Calculated properties

HSE06 on r2SCAN geometries run on amorphous InGaZnO4 (cooled at 270 K/ps), O atom (bonded to 2 In and 1 Ga; 3.66 Å from the defect) at an O vacancy (charge 0; the missing O was bonded to 2 In and 1 Ga; nearest metals In at 1.7 Å, In at 1.8 Å, Ga at 2.4 Å, Ga at 3.5 Å and In at 3.7 Å) (remark: such values missed their lab check; a learned potential made the glass; includes a lasting rearrangement of the glass) finished: ¹⁷O quadrupolar coupling constant C_Q = 5.41 MHz